{"formula": "Lu2LiCsSe4", "sg": "No. 166", "xc": "r2SCAN+rVV10", "mass per unit volume [g/cm3]": 6.42, "E_compound − E_competing phases [meV per atom]": 9, "E_coh [eV atom⁻¹]": 4.73}
{"formula": "ReNaK2H6", "sg": "No. 225", "xc": "r2SCAN+rVV10", "mass per unit volume [g/cm3]": 3.61, "E_compound − E_competing phases [meV per atom]": 165, "E_coh [eV atom⁻¹]": 2.65}
{"formula": "Sn6Mn6Sc", "sg": "No. 191", "xc": "r²SCAN", "heat of formation [eV atom⁻¹]": -0.2}
{"formula": "KCmPd6", "sg": "No. 225", "xc": "r²SCAN", "remark": "the magnetic order is undecided", "largest local moment [μ_B]": 6.75, "magnetization [T]": 0.00, "magnitude of the spin polarisation of the Fermi-level density of states [%]": 0.0, "energy advantage of parallel spin alignment over the best alternative arrangement [meV per magnetic atom]": -2}
{"formula": "Fe2NaAs2", "sg": "No. 139", "xc": "r²SCAN", "volume per atom [Å^3/atom]": 19}
{"formula": "YB3O6", "sg": "No. 72", "xc": "r²SCAN", "volume per atom [Å^3/atom]": 10}
{"formula": "LaI2", "sg": "No. 139", "xc": "r2SCAN+rVV10", "mass per unit volume [g/cm3]": 6.01, "E_coh [eV atom⁻¹]": 4.02, "Fermi-level density of states [per eV per atom]": 0.377}
{"formula": "Ga2Ni2NbZr", "sg": "No. 189", "xc": "r²SCAN", "volume per atom [Å^3/atom]": 15}
{"formula": "TiFeBr2F5", "sg": "No. 65", "xc": "r2SCAN+U", "heat of formation [eV atom⁻¹]": -2.5}
{"formula": "CdTi2Cl6", "sg": "C2", "xc": "r2SCAN+U+rVV10", "volume per atom [Å^3/atom]": 24}
{"formula": "NiSc2As2", "sg": "No. 186", "xc": "r²SCAN", "mass per unit volume [g/cm3]": 5.66, "E_compound − E_competing phases [meV per atom]": 10, "E_coh [eV atom⁻¹]": 4.97, "Fermi-level density of states [per eV per atom]": 0.11}
{"formula": "Bi3Mg2CaLi3", "sg": "No. 44", "xc": "HSE", "theoretical minimum direct energy gap [eV]": 1.28, "mass per unit volume [g/cm3]": 4.89}
{"formula": "V6BAs2", "sg": "No. 189", "xc": "GGA-PBEsol", "mass per unit volume [g/cm3]": 6.93, "Fermi-level density of states [per eV per atom]": 0.63}
{"formula": "SbAs", "sg": "No. 198", "xc": "r2SCAN+rVV10", "net magnetic moment μ [μB per atom]": 0.0}
{"formula": "MoVCsCl6", "sg": "No. 156", "xc": "r2SCAN+U+rVV10", "net magnetic moment μ [μB per atom]": 0.0}
{"formula": "V5Se4", "sg": "No. 87", "xc": "r²SCAN", "mass per unit volume [g/cm3]": 5.78, "E_compound − E_competing phases [meV per atom]": 70, "E_coh [eV atom⁻¹]": 4.59, "Fermi-level density of states [per eV per atom]": 0.07}
{"formula": "PtPdV6", "sg": "No. 200", "xc": "r²SCAN", "mass per unit volume [g/cm3]": 9.14, "E_coh [eV atom⁻¹]": 5.05, "Fermi-level density of states [per eV per atom]": 0.98}
{"formula": "Ni4CoSc", "sg": "No. 216", "xc": "r²SCAN", "heat of formation [eV atom⁻¹]": -0.2}
{"formula": "Ba2VO4", "sg": "I4/mmm", "xc": "r2SCAN+U", "largest local moment [μ_B]": 0.78, "magnetization [T]": 0.00, "energy advantage of parallel spin alignment over the best alternative arrangement [meV per magnetic atom]": -51}
{"formula": "TlS", "sg": "No. 205", "xc": "r²SCAN", "net magnetic moment μ [μB per atom]": 0.0}
{"formula": "TcCs2Br6", "sg": "No. 225", "xc": "r²SCAN", "theoretical minimum direct energy gap [eV]": 1.98}
{"formula": "TaLa2LiO6", "sg": "No. 148", "xc": "r²SCAN", "heat of formation [eV atom⁻¹]": -3.4}
{"formula": "In3HgAu2Y3", "sg": "No. 189", "xc": "r²SCAN", "volume per atom [Å^3/atom]": 23}
{"formula": "Hf4B2O11", "sg": "No. 1", "xc": "GGA-PBE", "theoretical minimum direct energy gap [eV]": 4.12}
{"formula": "CaCo2RuB2", "sg": "Cmmm", "case": "no spin", "xc": "r²SCAN", "theoretical band gap [eV]": 0.0}
{"formula": "ScY2B4N", "sg": "No. 166", "xc": "GGA-PBE", "net magnetic moment μ [μB per atom]": 0.0}
{"formula": "KAs", "sg": "No. 19", "xc": "r2SCAN+rVV10", "mass per unit volume [g/cm3]": 3.10, "E_compound − E_competing phases [meV per atom]": -26, "E_coh [eV atom⁻¹]": 2.58}
{"formula": "Co2RbTeO6", "sg": "No. 40", "xc": "r2SCAN+rVV10", "shear modulus of elasticity [GPa]": 30, "Young modulus [GPa]": 78}
{"formula": "Tl2Cs3Cl5", "sg": "No. 87", "xc": "r2SCAN+rVV10", "net magnetic moment μ [μB per atom]": 0.0}
{"formula": "TlYS2", "sg": "P63/mmc", "xc": "r²SCAN", "mass per unit volume [g/cm3]": 5.60, "E_compound − E_competing phases [meV per atom]": 41, "E_coh [eV atom⁻¹]": 4.72}
{"formula": "NbO2Br", "sg": "No. 40", "xc": "HSE", "theoretical band gap [eV]": 2.6}
{"formula": "ReCoO4Br", "sg": "No. 186", "xc": "r²SCAN", "volume per atom [Å^3/atom]": 21}